AM05 run on Au2AgZn (space group P4/mmm), at 6 gigapascals finished: average volume per atom = 15.4 A^3/atom